Simulation summary

PBEsol run on ordered Cd0.4Hg0.2Zn0.4S(010) surface in Cm, no. 8, 6.0 Å film finished: electron affinity = 4.13 eV
SevenNet-0 (machine-learned potential) run on ordered Zr0.5Ti0.5NbN2 in P3m1, no. 156, S substitutional on N (S_N) (next to 3 Nb and 3 Ti), 1 in 16 finished: substitution energy = 1.06 eV
HSE06 run on Ca2Mg5Y in I4/mmm, no. 139, neutral interstitial H (H_i), 32-atom cell finished: density of states within about 0.4 eV of the Fermi level = 0.529 states/eV per atom
EAM (force field) run on Fe2Pd3Ni in C2/m finished: volume = 13.3 Å³/atom
r2SCAN run on ordered Ga0.5Al0.5P0.75As0.25(11-20) surface in P3m1, no. 156, 3.9 Å film finished: ionization energy = 6.03 eV
r2SCAN+rVV10+SOC run on Sc3Pd2In3(10-10) surface in P-62m, no. 189, 12.8 Å film finished: density of states within about 0.2 eV of the Fermi level = 0.722 states/eV per atom
HSE06 run on copper selenophosphate (Cu3PSe4) in P-43m, no. 215, Sb substitutional on Se (Sb_Se), 1 in 16 finished: density of states within about 0.4 eV of the Fermi level = 0.184 states/eV per atom
TASK run on PbAt2 in R-3m, sheet, 2 layers finished: electron affinity = 2.95 eV